Calculated properties

Formula	Space group	System	Theory	Remark	Result
cubic boron phosphide	-	substitutional iridium impurity at the boron site	HSE06	-	Ir–P nearest-neighbour bond length for charge +1 2.19 Å; Δr(Ir) from the lattice site, q = +1 0.09 Å; Ir–P nearest-neighbour bond length for charge 0 2.16 Å; Δr(Ir) from the lattice site, q = 0 0.28 Å; Ir–P nearest-neighbour bond length for charge -1 2.17 Å; Δr(Ir) from the lattice site, q = -1 0.28 Å
TiRuP	P-62m	(10-10) surface orientation, in-plane transport direction orthogonal to [0001], no grain boundaries, purely diffuse surface scattering	RPBE + a Boltzmann size-effect model	not checked against measurements; its bulk resistivity comes from a calculation that missed its lab check; the phonons aren't converged; the lattice has imaginary phonons at 295 K in one or more functionals; the mean free path is too short for Boltzmann transport to be reliable	electrical resistivity as a 5 nm thin film at 295 K 825 μΩ-cm; electrical resistivity as a 10 nm thin film at 295 K 812 μΩ-cm; electrical resistivity as a 20 nm thin film at 295 K 806 μΩ-cm
wurtzite aluminum nitride	P63mc	titanium–hydrogen defect pair (Ti_Al–H_i), charge -1, Cs symmetry, local vibrational mode: the highest of 3, mainly a stretch of Ti-H	r²SCAN	-	harmonic frequency shift on replacing the defect's hydrogen with deuterium -530.4 cm-1; ν(H)/ν(D) (harmonic, H → D at the defect) 1.400
GaN:As (P63mc, [As] = 2.7×10²¹ cm⁻³, 6.25% of N sites)	-	neutral dopants in a periodic supercell, undoped r2SCAN lattice parameters, without SOC	TASK on r2SCAN geometries	not checked against measurements	ΔE_CBM (doped minus undoped, host cores aligned) 0.004 eV; spectral weight P_Km(k) of the conduction band edge state 85 %; As character at the bottom of the conduction band 0.8 %
rhombohedral bismuth telluride	-	iron interstitial defect, growth conditions chosen to minimise the dopant's formation energy, Fe chemical potential 0 eV referenced to the element	r2SCAN+rVV10 with HSE06 band edges	a lower state may be missing; not checked against measurements	defect formation energy at the valence band maximum (q = +3) 0.09 eV; defect formation energy at the valence band maximum (q = +2) 0.28 eV; defect formation energy at the valence band maximum (q = +1) 0.84 eV; formation energy with the Fermi level at midgap 1.13 eV
cubic SrTiO3 (Pm-3m) doped with F on 2.08% of the O sites (1.0×10²¹ cm⁻³)	-	neutral dopants in a periodic supercell, undoped r2SCAN lattice parameters, without SOC	LAK on r2SCAN geometries	not checked against measurements; forms that distort the whole host were lower	carrier group velocity at the Fermi surface divided by that of the pristine host band, corrected for the array's zone folding 0.97; Fermi-surface spectral weight of the unfolded band 98 %; F character of the band at the Fermi surface 0.0 %; projected weight of the undoped band on the atom to be replaced, at the Fermi surface 0.0 %
aqueous oxidation of the Si-Si bond of SiH(OH)-SiH2 in the ring SiH(OH)(SiH2)5 (a cluster model of amorphous silicon) by HO2⁻	-	explicit solvation by 3 extra waters, 1 molar etchant, oxidation in more than one elementary step	ωB97M-V/SMD//B3LYP-D4	this method missed its lab check	ΔG_RC relative to isolated reactants (T = 25 °C) -11.5 kJ/mol; free energy of the Si–O bond-forming transition state TS1 relative to the isolated reactants at 25 °C 19.5 kJ/mol; ΔG(separated reactants → intermediate adduct) at 25 °C -2.3 kJ/mol; TS2 free energy relative to the sum of the isolated reactants (Si-O forms as Si-Si and O-O break with H transfer, T = 25 °C) 16.3 kJ/mol; product-complex free energy at 25 °C, referenced to the free reactants -529.7 kJ/mol
N-terminated rock-salt TaN(111) / C54 TiSi2(001) junction	-	bottom layer first, surface-cell ratio 7:3, at most 0.3% strain, each crystal's close-packed direction rotated by 18° relative to that of the one below, lattice parameters ordered a < b < c	r2SCAN + Landauer transport	this method missed its lab check on sharp joins of pure metals; an idealized interface; a layer is distorted or partly rebuilt	area-specific resistance 2.46 fΩ m²; mean electron reflection probability, upper TiSi2 side 49.7 %; G/A (Landauer) 0.2719 ×10¹⁵ S/m²
metal-insulator-metal stack of monoclinic (010) ZrO2 with (001) TiN electrodes and an additional oxygen dose of 5.5 × 10¹⁴ atoms/cm²	-	O atom (bonded to 2 Ti at 1.94 to 2.07 Å and 1 Zr at 2.01 Å; 2.7 Å from the defect's centre; 1.7 Å into the monoclinic ZrO2(010) from the electrode's outer plane) at F on O's site (2.0 Å into the monoclinic ZrO2(010) from the electrode's outer plane) in a stack	LAK ΔSCF on r2SCAN geometries	atoms' shifts narrowly missed their lab check; one small model of the interface; the shift's zero is unsure by a few tenths of an eV	BE(O 1s) − mean BE(O 1s in defect-free monoclinic ZrO2(010), 3–5.5 Å from the metal) -0.68 eV
CoSi2	Fm-3m	free-standing 1.94 nm diameter [110] nanowire, 89 atoms per repeat, as Co30Si59, 300 K, current along the wire, by projection on atomic spheres	r²SCAN	its moments are unsure; another spin state competes	ballistic conductance fraction at undercoordinated sites 58.0 %
the reaction Ni(iPr-amd)2* → Ni(iPr-amd)* + iPr-amd* on Al/Ni-terminated NiAl(110) precovered with 12.2 Al per nm²	-	1.64 nm² cell, iPr-amd: N,N'-diisopropylacetamidinate	harmonic transition-state theory on r2SCAN+rVV10//rev-vdW-DF2	the same calculation in rev-vdW-DF2 missed its lab check on clean surfaces' barriers; the surface itself rearranges; the saddle has no imaginary mode on a rigid slab; may be too fast, as any rise to the separated fragments isn't counted	log10 of the forward rate constant in s⁻¹ at 200 °C 8.8; log10 of the forward rate constant in s⁻¹ at 300 °C 9.5; log10 of the forward rate constant in s⁻¹ at 400 °C 9.9
the reaction NiCp(NO)* → Ni(NO)* + (Cp)* on Ni-terminated δ-Ni2Si(100) (axes b < a < c) precovered with 3.8 Cl per nm²	-	1.05 nm² cell	harmonic transition-state theory on r2SCAN+rVV10//rev-vdW-DF2	the same calculation in rev-vdW-DF2 missed its lab check on clean surfaces' barriers; the barrier may be too high, as the path starts above the reactants' lowest state; the layer rearranges into a higher form than its reference, and a lower one may exist; may be too fast, as any rise to the separated fragments isn't counted	decadic logarithm of the reactive sticking coefficient at 300 °C in the absence of blocking by the layer 0.0
HfZrO4	Pc	Mg on Hf's site next to Si on Hf's site, polar orthorhombic phase, Hf and Zr in alternate (001) planes, charge -1, spin 1/2, about C1 symmetry, nucleus: Mg with 6 O at 2.02 to 2.42 Å, part of the defect, 5.24 Å from the atom with the most spin	PBEsol on HSE06 geometries	this charge is never the stable one; the isotropic part lacks core polarization	A_iso(²⁵Mg) 0.12 MHz; b(²⁵Mg) = (A∥ − a)/2 -0.04 MHz
bare Ir(111) surface	-	ordered monolayer of the amine C4H11N (R-NH2 → RNH2*, R = butyl), Γ = 4.49 molecules nm⁻², 2/cell	BEEF-vdW on rev-vdW-DF2 geometries	not checked against measurements; a thicker slab probably binds a little more strongly	reaction energy per molecule relative to the uncoated surface and gas-phase molecules (negative = favorable) -0.88 eV
hydroxylated hexagonal La2O3(0001), with 10.0 OH per nm²	-	N atom (in C8H20N2OTa; bonded to C and Ta; accepting an H bond from O) of the adsorbed product of the step O-Ta(NtBu)(NEt2)2* + H2O → O-Ta(NtBu)(NEt2)(OH)* + HNEt2 (earlier: Ta(NtBu)(NEt2)3 binds at O-H and loses NEt2 as HNEt2), coverage 0.83 per nm²	HSE06 ΔSCF on r2SCAN+rVV10 geometries	its lab check passed, but had no case like this; one of several forms of this termination; the surface is metastable, as it has a lower form; the product may have lower forms; a little less sure, as it converged slowly	E_B(N 1s) (adsorbate-free surface E_vac = 0, calibrated to one experimental line) 399.92 eV
dissociation of adsorbed Al(acac)(CH3)2 into adsorbed Al(acac)(CH3) and CH3 on Mo(321)	-	acac: acetylacetonate	RPBE//rev-vdW-DF2	-	activation energy from the adsorbed reactant 0.09 eV; transition-state level on the energy profile, with the gas-phase reactant as zero -1.36 eV
low-density a-InGaZnO4 model with ρ = 5.24 g·cm⁻³	-	O atom (neighbours Ga at 1.82 Å (which has 4 O), In at 2.16 Å (5 O), In at 2.19 Å (6 O); 3.47 Å from the defect) at an O vacancy with one H 2.3 Å away (charge +1; as H on metal; the missing O was bonded to 1 In, 1 Ga and 1 Zn; the metals nearest to the vacant site are In at 2.1 Å, Zn at 2.4 Å, Ga at 3.3 Å, In at 3.5 Å and Zn at 3.7 Å)	r²SCAN	not checked against measurements; a learned potential made the glass; includes a lasting rearrangement of the glass; without the cell's charged background, about 0.2 eV higher per unit of positive charge; with the core hole its sign may differ	initial-state oxygen 1s core-electron binding energy minus its mean value in the film without defects -0.26 eV; initial-state ΔBE(O 1s) vs. the same atom without the defect -0.61 eV
Al0.67Sc0.33N in the flat-layer P6_3/mmc-type hexagonal structure (planarity imposed), with Mg on 2.08% and Si on 2.08% of cation sites	-	zero stress, one Al30Sc16SiMgN48 special quasirandom structure (SQS)	r2SCAN+rVV10	-	ECN of Si 4.4; average length of bonds to Si 1.861 Å; ECN of N 4.6; average length of bonds to N 2.012 Å
amorphous phase of In-Ga-Zn-O with 1:3:2 cation stoichiometry	-	In atom (neighbours O at 2.12, 2.13, 2.14, 2.22, 2.26 and 2.27 Å; nearest metal Zn at 2.98 Å; 3.53 Å from the defect) at an O vacancy (charge +2; the missing O was bonded to 2 Ga; nearest metals Ga at 1.6 Å, Ga at 2.7 Å, Zn at 2.8 Å, Ga at 3.1 Å and In at 3.5 Å)	r²SCAN	not checked against measurements; a learned potential made the glass; includes a lasting rearrangement of the glass; without the cell's charged background, about 0.2 eV higher per unit of positive charge; with the core hole its sign may differ	initial-state indium 1s core-electron binding energy minus its mean value in the film without defects -0.44 eV; initial-state ΔBE(In 1s) vs. the same atom without the defect -0.58 eV
gaseous TaCl4(SMe)	-	name: tetrachloro(methanethiolato)tantalum	binary-encounter-Bethe (BEB) theory on G0W0 levels//ωB97X-D3(BJ)	not checked against measurements	total ionisation cross section σ_ion for 70 eV electrons 25.1 Å²; total ionisation cross section σ_ion for 100 eV electrons 23.9 Å²; total ionisation cross section σ_ion for 200 eV electrons 18.4 Å²; total ionisation cross section σ_ion for 500 eV electrons 10.5 Å²; total ionisation cross section σ_ion for 1000 eV electrons 6.29 Å²
solid Al2(hmds)2(Me)2(NH2)2	-	hypothetical molecular crystal isostructural with its gallium counterpart, space group P21/c, 2 formula units per primitive cell	r2SCAN+rVV10//rev-vdW-DF2	the same calculation in rev-vdW-DF2 missed its lab check on differences between like compounds; melting and decomposition are ignored; a very soft mode may overstate the entropy and pressure	base-10 logarithm of the vapor pressure in Pa at 25 °C -6.8; base-10 logarithm of the vapor pressure in Pa at 125 °C -0.2; base-10 logarithm of the vapor pressure in Pa at 175 °C 2.0; base-10 logarithm of the vapor pressure in Pa at 225 °C 3.8; subl. temp. (VP = 1 mmHg) 450 K
4H-silicon carbide	-	pair made of a substitutional beryllium impurity at the silicon site and a substitutional vanadium impurity at the silicon site, 4H polytype, charge -2, spin 1/2, on the hexagonal site of Si and the quasi-cubic site of Si, about Cs symmetry, nucleus: Be with 4 C at 1.88 to 1.96 Å, part of the defect, 2.9 Å from the atom with the most spin	DD-PBE0 on HSE06 geometries	-	⁹Be Fermi contact parameter 0.65 MHz; dipolar hyperfine coupling constant T of ⁹Be (A∥ = a_iso + 2T) -0.41 MHz; quadrupole interaction constant eQV_zz/h for ⁹Be 0.48 MHz; integrated spin magnetization in the atom's Voronoi volume -0.005 electrons
rutile germania	P42/mnm	substitutional nickel impurity at the germanium site, μ_tot(q = 0) = 0 μB, μ_tot(q = -1) = 1 μB	r2SCAN + one-dimensional multiphonon theory with HSE06 coupling	from an extrapolated curve; such values missed their lab check badly, and real capture can be far faster	direct multiphonon electron capture cross-section at 300 K, charge state 0 1.5e-17 cm²
wurtzite ZnO with Co on 25% of the cation sites	-	stress-free, one quasi-random Zn36Co12O48 cell	LDA	not checked against measurements; an electronic state is unsure	unit-cell parameter a 3.169 Å; lattice constant c 5.146 Å
clean GaN(10-10) surface	-	C atom (in C2H5; bonded to 3 H and C; 2.4 Å above the adsorbate-free surface's top heavy atom) of reacted AlEt3 (split into C2H5Al (on Ga and N) and 2 × C2H5 (on Ga)), adsorption density 1.01 nm⁻²	r2SCAN on r2SCAN+rVV10 geometries	other products may be lower	ground-state Bader charge of C -0.03 e; Bader charge of C with the core hole (hole charge included) -1.11 e; adsorbate's uptake of Bader electrons in response to core ionisation (overstates the charge transfer) 0.21
Al2La	Fd-3m	nitrogen–vacancy defect pair (N_i–Va_Al)	LAK + defect scattering theory	not checked against measurements	residual resistivity per atomic percent in the dilute limit 50.0 μΩ cm per at.%
amorphous gallium zinc oxide (5:1 Ga:Zn) with one O replaced by Cl	-	site-averaged	HISS	a learned potential made the glass; not checked against measurements; a lower hop is often missed; one hop doesn't show how mobile it is	smallest single-hop migration energy barrier for Cl at charge +1 1.65 eV
rutile tin dioxide	P42/mnm	substitutional cadmium impurity at the tin site, μ_tot(q = -1) = 1 μB, μ_tot(q = -2) = 0 μB	HISS + one-dimensional multiphonon theory with HSE06 coupling	the carrier changes its orbital on the way; such values missed their lab check badly, and real capture can be far faster	direct multiphonon electron capture cross-section at 300 K, charge state -1 3.6e-18 cm²
hydroxylated monoclinic ZrO2(-111), with 4.5 bridging OH per nm²	-	C atom (bonded to O and Ru; one of 3 alike) of intact adsorbed tricarbonyl(1,3-cyclohexadiene)ruthenium, coverage 0.75 per nm²	r2SCAN ΔSCF on r2SCAN+rVV10 geometries	not checked against measurements	core-level C 1s binding-energy shift (relative to C bonded to O and Ru in gaseous Ru(chd)(CO)3) -0.56 eV; initial-state part of the C 1s shift (relative to C bonded to O and Ru in gaseous Ru(chd)(CO)3) 0.58 eV; final-state (screening) part of the C 1s shift (relative to C bonded to O and Ru in gaseous Ru(chd)(CO)3) -1.14 eV
Si2N2O (disilicon dinitride oxide)	Cmc21	cleavage on the (010) plane, sinoite structure, axes c < b < a, cut between atomic planes 1.37 Å apart, N-terminated on both sides	r²SCAN	not checked against measurements	Griffith work of fracture after relaxation in a 1×1 in-plane cell (both fracture surfaces together) 4.55 J m⁻²; unrelaxed cleavage energy (total for both faces) 6.26 J m⁻²; critical cleavage stress σ_c for rigid separation 50.7 GPa; crack opening at the maximum of the traction–separation curve 0.45 Å; rigid separation energy per cut bond 4.21 eV
AlEt3 adsorbed on chlorinated monoclinic HfO2(-111), with 2.3 terminal Cl and 6.9 bridging Cl per nm²	-	associative (non-dissociative) adsorption at 0.76 nm⁻²	RPBE-D3//r2SCAN+rVV10	not checked against measurements; counts from the monomer, though the vapour can be largely dimers	adsorption energy (negative if bound) -0.74 eV
Ta4N3	I4/mmm	Bi on N's site, vacancy-ordered rock-salt structure, the lowest of the inequivalent sites	r²SCAN	not checked against measurements; the ideal crystal is unstable in this method	solution energy of Bi relative to bulk Bi and N2 12.18 eV